First-principles data

The (001) surface of rock-salt ScN (Fm-3m) (6.8 Å film) was studied in WC, where its surface energy σ equals 1.36 J/m2. Within DFT-r2SCAN, the 2H-gallium(III) phosphide(10-10) surface (13.4 Å film) (remark: doubtful: it includes the strain energy of another functional's geometry) is found to have a surface energy σ of 0.78 J/m2. When GaP (F-43m) is measured, the surface energy is 2 J/m² (single crystal, (111) face, indentation bend fracture). Within DFT-PBEsol, the (0 0 1) face of frohbergite (iron ditelluride) (3.9 Å film) (remark: doubtful: it includes the strain energy of another functional's geometry) is found to have a surface energy σ of 0.91 J/m2. the MnFeNi2(1 1 0) surface (Pmmm, No. 47) (8.0 Å film) was studied in DFT (LDA) (remark: not the ground state; doubtful: it includes the strain energy of another functional's geometry), where its surface energy σ equals 3.28 J/m2. Within SevenNet-0 (machine-learned potential), the Ba2BiTaO6(0 1 0) surface (C2/m, No. 12) (9.1 Å film) is found to have a surface energy σ of 0.73 J/m2. the Ga3P2As(1 0 0) surface (Imm2, No. 44) (7.8 Å film) was studied in PBEsol+D3 (remark: doubtful: it includes the strain energy of another functional's geometry), where its surface energy σ equals 1.01 J/m2. Within EAM (force field), the FeMo2(11-20) surface (P-3m1, No. 164) (6.5 Å film) is found to have a surface energy σ of 2.00 J/m2. The (100) surface of costibite CoSbS (Pmn21) (8.9 Å film) was studied in SevenNet-l3i5 (machine-learned potential), where its surface energy σ equals 0.88 J/m2. Within DFT-PBE, the (0 1 0) face of indium monoselenide (InSe) (Pnnm, No. 58) (22.2 Å film) is found to have a surface energy σ of 0.58 J/m2. the Sr2CN2Cl2(1 0 0) surface (C2/m, No. 12) (14.3 Å film) was studied in DFT-PBEsol, where its surface energy σ equals 0.73 J/m2. Within SevenNet-0 (machine-learned potential), the CrSi2-type tantalum digermanide(0001) surface (6.7 Å film) is found to have a surface energy σ of 1.17 J/m2. Within DFT (LDA), the ordered W0.4Mo0.6(1 0 0) surface (C2/m, No. 12) (6.5 Å film) (remark: doubtful: it includes the strain energy of another functional's geometry) is found to have a surface energy σ of 3.58 J/m2. Within DFT (LDA), the NaIn(1 1 0) surface (Pm-3m, No. 221) (10.7 Å film) (remark: doubtful: it includes the strain energy of another functional's geometry) is found to have a surface energy σ of 0.39 J/m2. Within PET-OMAD-S+D3(BJ) (machine-learned potential), the ordered Mg0.5Zn0.5Te(11-20) surface (P3m1, No. 156) (8.9 Å film) is found to have a surface energy σ of 0.50 J/m2. the TiVWN3(0 1 0) surface (Amm2, No. 38) (4.3 Å film) was studied in DFT-PBE, where its surface energy σ equals 2.82 J/m2. the YZnPO(11-20) surface (R-3m, No. 166) (5.8 Å film) was studied in DFT-PBEsol, where its surface energy σ equals 1.10 J/m2. Within BKS (force field), the (110) surface of stishovite (SiO2) (P42/mnm) (14.7 Å film) is found to have a surface energy σ of 2.94 J/m2. Measurements on SiO2 (amorphous) find a mean surface energy of 0.26 J/m² (296 K, total surface energy, anhydrous, heat of solution). The (0001) surface of MnZn3 (P63/mmc) (8.7 Å film) was studied in AM05 (remark: doubtful: it includes the strain energy of another functional's geometry), where its surface energy σ equals 1.26 J/m2. Within PBE+D3, the InGaAlSb3(1 0 0) surface (Imm2, No. 44) (4.4 Å film) (remark: doubtful: it includes the strain energy of another functional's geometry) is found to have a surface energy σ of 0.54 J/m2. the α-PbO2-type stannic oxide(1 0 0) surface (Pbcn, No. 60) (7.1 Å film) was studied in DFT-PBE (remark: doubtful: it includes the strain energy of another functional's geometry), where its surface energy σ equals 1.70 J/m2. Within DFT-PBEsol, the TaMo2(1 0 0) surface (Fmmm, No. 69) (6.3 Å film) is found to have a surface energy σ of 3.68 J/m2. The (010) surface of InGaAlAs3 (Imm2) (4.2 Å film) was studied in DFT (LDA) (remark: doubtful: it includes the strain energy of another functional's geometry), where its surface energy σ equals 0.65 J/m2. The (001) surface of IrCoGe2 (P21) (4.8 Å film) was studied in DFT-PBE (remark: doubtful: it includes the strain energy of another functional's geometry), where its surface energy σ equals 1.01 J/m2. Within r²SCAN+D3(BJ)-ATM, the (10-10) face of lanthanum yttrium oxide (LaYO3) (R32, No. 155) (3.5 Å film) (remark: doubtful: it includes the strain energy of another functional's geometry) is found to have a surface energy σ of 0.88 J/m2. Within DFT (LDA), the (0 0 1) face of cadmium(II) chloride (CdCl2) (Pnnm, No. 58) (7.8 Å film) (remark: doubtful: it includes the strain energy of another functional's geometry) is found to have a surface energy σ of 0.40 J/m2. Within DFT-PBEsol, the alpha-titanium(0001) surface (4.6 Å film) (remark: doubtful: it includes the strain energy of another functional's geometry) is found to have a surface energy σ of 2.14 J/m2. When Ti (P63/mmc) is measured, the mean surface energy is 1.7 J/m². The (0 0 1) face of sodium tetrathiostannate (Na4SnS4) (P-421c, No. 114) (10.5 Å film) was studied in DFT-PBE, where its surface energy σ equals 0.35 J/m2. Within DFT-PBEsol, the Cs2SnBr2I4(1 1 0) surface (Imm2, No. 44) (19.8 Å film) is found to have a surface energy σ of 0.06 J/m2. Within DFT-PBEsol, the ordered NiGe0.5Si0.5(0 1 0) surface (P21/m, No. 11) (5.1 Å film) is found to have a surface energy σ of 1.85 J/m2. the CoAuSi2(1 1 0) surface (Pmc21, No. 26) (9.0 Å film) was studied in DFT (LDA) (remark: doubtful: it includes the strain energy of another functional's geometry), where its surface energy σ equals 1.49 J/m2. Within DFT-PBEsol, the ordered Rb0.5K0.5Cl(11-20) surface (R-3m, No. 166) (9.0 Å film) is found to have a surface energy σ of 0.25 J/m2. Within DFT-PBE, the 2H-aluminium phosphide(10-10) surface (10.1 Å film) is found to have a surface energy σ of 0.79 J/m2.